A (103)-oriented surface of La4 O2 Si1 in I4/mmm, no. 139 was studied in r2SCAN, where its surface energy γ equals 0.76 J m⁻².